Computed values

Q: What does r²SCAN+rVV10 give for the reaction aniline → NHPh* + H* (by N-H scission, opening one of the surface's Si-N bonds) on β-Si₃N₄(0001) terminated with 6.0 Cl/nm² and 6.0 NH/nm² (slab cell with a surface area of 1.50 nm²) (remark: this method missed its lab check on barriers; a higher saddle may lie on the way)?
A: The reaction barrier from the adsorbed state is 2.76 eV and the ETS − E(separated reactants) is 2.35 eV.

Task: estimate the rev-vdW-DF2//r²SCAN+rVV10 result for the etch step (*Ge)3GeH + H2O(g) → (*Ge)3Ge(OH) + H2(g) (H2O replacing H) on Ge(111) with a monolayer of H (one on each outermost Ge atom) (1.25 nm² slab model) (remark: r2SCAN+rVV10 missed its lab check on barriers).
Answer: activation energy Ea with respect to the adsorbed reactant state 1.61 eV, relative TS energy (separated reactants = 0) 1.48 eV, reverse barrier height measured from the adsorbed product state 1.60 eV and largest forward energy span between any two states of the reaction profile, including desorption 1.61 eV